An In atom (bonded to 5 O at 2.07 to 2.36 Å) in a-InGaZnO₄ cooled at a rate of 270 × 10¹² K/s (pristine structure from quench run 1) was studied in HSE06 on r²SCAN geometries (remark: such values missed their lab check, which had only other elements; a learned potential made the glass; the sign means little, as η is near 1), where its indium-115 quadrupolar coupling C_Q equals -130 MHz.
Within ωB97M-V//PBE0-D3(BJ), the gas-phase reaction Hf(CH3)2Cp2 → Hf(CH3)2Cp + Cp (remark: not checked against measurements) is found to have a heat of reaction, ΔH, at 298 K of 441.7 kJ mol⁻¹.
Within PBE0-D3(BJ)//ωB97X-D3(BJ), gaseous SF4Br (name: bromotetrafluorosulfur) (remark: not checked against measurements) is found to have an anion vertical electron detachment energy (VEDE) of 4.40 eV.
Within r²SCAN+rVV10, polar orthorhombic (Pca21) ZrO2 with Sr on 3.12% of the cation sites and compensating vacancies on 1.56% of the O sites ((001) film at -3% biaxial strain, one quasi-random Zr31SrO63 cell) (remark: not checked against measurements) is found to have a tr(ε^S)/3 (static, relative) of 23.2, an ε⊥ (static, normal to the film plane, fixed strain) of 27.2, a tr(ε∞)/3 of 5.02, a κ along the long axis a (static, fixed strain) of 19.6, a strain-clamped static dielectric constant εbb of 22.7 and a static dielectric constant parallel to the polarization axis c at constant strain of 27.2.
Within r²SCAN-D4/SMD//B3LYP-D4, the aqueous cleavage of the Ge-O bond of GeH2(SiH3)-OH (a cluster model of SiGe) by HF2⁻ (3 further explicit waters, etchant at 1 mol/L, associative path) (remark: this method missed its lab check; no saddle was found, so a constrained structure stands in for it) is found to have a first transition-state free energy referenced to the reactants at infinite separation (germanium–fluorine bond formation, 25 °C) of 46.1 kJ mol⁻¹ and a TS3 free energy vs. free reactants (Ge-O bond rupture, 25 °C) of 26.8 kJ mol⁻¹.
Within r²SCAN+rVV10, an antipolar Pbca ZrO₂ (201) slab in vacuum (3 cation layers) (indices based on a 10.1 × 5.3 × 5.1 Å unit cell, bare surfaces) (remark: not checked against measurements; the film left that phase as it relaxed, and what it became depends on the search; the k-mesh can miss a band edge) is found to have an E_vac − E_VBM averaged over both surfaces of 6.83 eV, a mean of the top- and bottom-surface EAs of 2.58 eV and a computed band-gap energy (counting any surface states) of 4.25 eV.
H at the Ir(111)/TaN(0001) coincidence interface with N-terminated WC-type TaN (solute coverage 1 atom per 1.02 nm², 16:13 coincidence cell, 13.9° rotation, TaN strained 2.7% and 2.7%) was studied in r2SCAN meta-GGA (remark: not checked against measurements; an idealized interface, with no sites tried inside the TaN; the fracture surfaces are metastable), where its free-surface segregation energy (interstitial, bulk Ir reference, solute on the Ir fracture face, negative = binding) equals -1.86 eV.
Within scalar-relativistic CCSD(T), an isolated system of one neutral barium atom and one neutral lead atom (lowest-energy spin-unrestricted solution found) (remark: less sure, as one determinant describes the pair poorly; unlike r2SCAN's) is found to have an excess of α over β electrons at an interatomic distance of 0.7 Å of 4.
Within RPBE//rev-vdW-DF2, splitting of chemisorbed or physisorbed Al(CH₃)₃ into Al(CH₃)₂* + CH₃* on aluminum-terminated θ-CuAl₂(001) (remark: this method puts whole depositions too far uphill) is found to have a reaction energy with each species adsorbed separately of -0.09 eV.
Within CCSD(T)//ωB97X-D3(BJ), the gas-phase ligand exchange SiH2Cl2 + SiH2Cl2 → SiHCl3 + SiH3Cl (remark: not checked against measurements) is found to have a 298 K activation enthalpy for the singlet channel measured from the separated-reactant asymptote of 181.3 kJ mol⁻¹.
the gas-phase oxidative addition Rh(MeCp) + NH3 → RhH(MeCp)(NH2) was studied in ωB97M-V//ωB97X-D3(BJ) (remark: this method missed its lab check on activation energies), where its ΔH‡(298 K) relative to separated reactants on the triplet surface equals 23.8 kJ mol⁻¹.
Within PBEsol on r²SCAN geometries, vacancy-mediated silicon diffusion in MoN (Pnma, #62) (on the Mo site, paired with a V_Mo, axes b < c < a) (remark: not checked against measurements; the perfect host can distort, which makes this less sure; a structure wasn't relaxed in its final electronic state; may not be converged with the cell's size) is found to have a binding energy of the solute–vacancy pair (positive values mean binding) of 1.00 eV.
Within r²SCAN with semicore states, an O atom (bonded to 4 Zn at 1.92 to 2.03 Å) in a-Ga-Zn-O (cation ratio Ga:Zn = 1:5) (pristine structure from quench run 1) (remark: such values missed their lab check; a learned potential made the glass) is found to have a C_Q(¹⁷O) of 1.54 MHz.
Within HSE06+rVV10 on r²SCAN+rVV10 geometries, free-standing pristine monolayer 1T-HfS2 is found to have a top filled electronic level, measured from the vacuum level of -7.04 eV and an E_LUMO − E_vac of -4.94 eV.
Ru(C6H6)(chd) adsorbed on Ru(0001) (chd: 1,3-cyclohexadiene) was studied in RPBE//rev-vdW-DF2 (remark: the same calculation in rev-vdW-DF2 missed its lab check), where its adsorption energy (negative values indicate binding) equals 0.20 eV and its formation energy with Ru(s), CH₄(g) and H₂(g) as reference states equals 15.53 eV.
Ru(EtCp)2 adsorbed on bare anatase TiO2(101) (molecularly adsorbed at 0.52 per nm²) was studied in HSE06-D3//r²SCAN+rVV10 (remark: not checked against measurements), where its E_ads (negative for stable adsorption) equals -1.13 eV.
Within LAK + Landauer transport, the W-substituted (112)[11̄0] STGB (Mo site) of C11b MoSi₂ (2.44 at/nm² of solute) (remark: the same calculation in r2SCAN missed its lab check on pure metals' clean boundaries; the solute hardly binds there; the solute's site lies off the boundary plane; may not be converged; sensitive to the cell, as the crystal has few channels) is found to have an additional specific resistance due to the solute of 0.5 fΩ m², a RA product of 16.9 fΩ m², a mean electron reflectance of 66.2 % and a Landauer conductance per unit area of 0.03930 ×10¹⁵ S/m².
A tin atom occupying a hafnium lattice site (Sn_{Hf}) in monoclinic HfO₂ (most favourable atomic arrangement for each defect charge) was studied in HSEsol (remark: not checked against measurements), where its relaxation volume at charge +1, Fermi level at the top of the valence band equals 0.1 Å3 and its relaxation volume in charge state +1 with the Fermi level at the conduction band minimum equals 1.9 Å3.
Within transition-state theory on rev-vdW-DF2//r²SCAN+rVV10, the reaction Hf(MeCp)2Me2 → Hf(MeCp)2Me* + Me* (opening one of the surface's Si-Si bonds; Hf(MeCp)2Me2 = dimethylbis(methylcyclopentadienyl)hafnium) on Si(100)-(2×1) with two H per dimer, one on each dimer atom (1.18 nm² surface unit cell, gas-phase pressure of 10 Pa) (remark: this method missed its lab check on sticking probabilities; a lower path may exist; a structure isn't fully relaxed; crowded by its periodic images; with estimated vibrations) is found to have a log10 of the first-order rate constant for reaction of the adsorbed species, in s⁻¹, at 250 °C of -5.2.
The reaction Sn (adatom) + Ga (top layer) → Sn (top layer) + Ga (adatom) (an adatom's exchange into the top layer) on adsorbate-free GaSb(110) (surface cell area 1.58 nm²) was studied in rev-vdW-DF2//r²SCAN+rVV10 (remark: not checked against measurements), where its reaction barrier equals 0.85 eV and its energy barrier of the reverse step equals 1.04 eV.
Within scalar-relativistic MP2, an isolated system of one neutral krypton atom and one neutral bismuth atom (head-on impact, CM-frame energies, lowest electronic state obtained) (remark: not checked against measurements; lacks spin-orbit coupling, which matters here) is found to have a classical turning point at 1 eV of 2.811 angstrom, a classical turning point at 3 eV of 2.362 angstrom, a classical turning point at 10 eV of 1.928 angstrom, a classical turning point at 30 eV of 1.602 angstrom and a classical turning point at 100 eV of 1.262 angstrom.
Within r2SCAN meta-GGA, polar orthorhombic (Pca21) HfO₂ with Sc on 6.25% of the cation sites and F on 3.12% of the anion sites (relaxed lattice parameters and positions (zero stress), one Hf₃₀Sc₂O₆₂F₂ SQS, no configurational averaging) (remark: not checked against measurements) is found to have a tr(ε∞)/3 of 4.64.
An O atom (bonded to 1 In, 1 Ga and 2 Zn; 2.92 Å from the defect) at an O vacancy (charge +2; the missing O was bonded to 1 Ga and 2 Zn; nearest metals Zn at 1.9 Å, Zn at 2.1 Å, Ga at 2.6 Å, Ga at 3.1 Å and Zn at 3.2 Å) in amorphous indium gallium zinc oxide with an atomic ratio of In:Ga:Zn = 1:1:2 was studied in HSE06 on r²SCAN geometries (remark: such values missed their lab check; a learned potential made the glass), where its C_Q(¹⁷O) equals -3.75 MHz.
An O atom (bonded to 2 In at 2.09 to 2.10 Å and 1 Hf at 2.16 Å; 4.0 Å from the defect's centre; 1.4 Å into the amorphous In2O3 from the interface) at an O vacancy with added 2 F (charge 0; 0.8 Å into the amorphous In2O3 from the interface) in a stack of amorphous HfO₂ film on amorphous In₂O₃ was studied in PBEsol ΔSCF on HSE06 geometries (remark: atoms' shifts narrowly missed their lab check; one small model of the interface), where its O 1s binding energy shift relative to the average inside the defect-free amorphous In₂O₃ equals -0.04 eV, its initial-state part of ΔEB(O 1s) w.r.t. the mean EB of interior sites in amorphous In₂O₃ with the defect absent equals -0.14 eV and its O 1s CLS, screening part (ref. mean line inside defect-free a-In₂O₃) equals 0.10 eV.